r2SCAN+rVV10, from the Fermi surface run on Ba2 Bi1 Cd1 O6 [R3̄] finished: mean plasma frequency = 2.61 eV
r2SCAN, from the Fermi surface run on Os7 Pr23 Tl4 [P6₃mc] finished: mean plasma frequency = 0.85 eV
r2SCAN, from the Fermi surface run on Be3 Cu12 Si4 [I4̄3d] finished: mean plasma frequency = 3.77 eV
r2SCAN, from the Fermi surface run on Cr2 Zr1 [I4₁/amd] finished: mean plasma frequency = 2.74 eV
r2SCAN, from the Fermi surface run on Ga4 Ni3 [Ia3̄d] finished: mean plasma frequency = 3.22 eV
r2SCAN, from the Fermi surface run on C1 Cl2 K1 Y2 [P6₃/mmc] finished: mean plasma frequency = 2.86 eV
r2SCAN, from the Fermi surface run on S2 Te3 Y2 [Cmcm] finished: mean plasma frequency = 6.20 eV
r2SCAN+rVV10, from the Fermi surface run on Sb1 Sn2 [P3̄m1] finished: mean plasma frequency = 8.88 eV
r2SCAN, from the Fermi surface run on Ca1 N2 Ta1 [R3̄m] finished: mean plasma frequency = 5.41 eV
r2SCAN, from the Fermi surface run on Nb1 S2 [P6₃mc] finished: mean plasma frequency = 4.31 eV
r2SCAN, from the Fermi surface run on Hf2 Li1 N4 Zr1 [P4/mmm] finished: mean plasma frequency = 5.22 eV
r2SCAN+rVV10, from the Fermi surface run on Ir2 Li1 Tb2 [Immm] finished: mean plasma frequency = 4.24 eV
r2SCAN, from the Fermi surface run on N2 Nb1 Ta1 [P6̄m2] finished: mean plasma frequency = 1.09 eV
PBEsol, from the Fermi surface run on Ge1 Pa1 Tc1 [Pnma] finished: mean plasma frequency = 1.93 eV
r2SCAN+rVV10, from the Fermi surface run on Br1 Cl3 In3 [R3c] finished: mean plasma frequency = 1.43 eV
r2SCAN+rVV10, from the Fermi surface run on Al2 Ga1 Mg1 [P4/mmm] finished: mean plasma frequency = 9.72 eV